amorphous InGaZnO4 of low density (5.24 g/cm³), 12 O atoms (those within 4 Å of the defect) at an O vacancy (charge +2; the missing O was bonded to 2 In, 1 Ga and 1 Zn; nearest metals Zn at 1.9 Å, Ga at 2.0 Å, In at 2.3 Å, In at 3.1 Å and In at 3.6 Å); r2SCAN (remark: not checked against measurements; a learned potential made the glass; includes a lasting rearrangement of the glass; without the cell's charged background, about 0.2 eV higher per unit of positive charge); mean initial-state O 1s binding-energy shift (relative to the same atoms without the defect) 0.09 eV
amorphous SiO2 with 4.1 OH/nm², reaction [C2H3O2]* + AlMe2(OiPr) → Me* + [C2H3O2]AlMe(OiPr) (AlMe2(OiPr) = isopropoxodimethylaluminium) at a full inhibitor layer of acetic acid (bound by AcOH + OH* → C2H3O2* + H2O; 3.4 per nm²), less one molecule per cell,, surface cell area 1.45 nm², p = 10 Pa; transition-state theory on ωB97M-V//r2SCAN+rVV10 (remark: not checked against measurements; a higher saddle may lie on the way; an unconfirmed saddle; one patch of a glass that a learned potential made; the slab has a lower form; with estimated vibrations); log10 of the rate constant of the reaction from the adsorbed state in s⁻¹ (250 °C) -1.4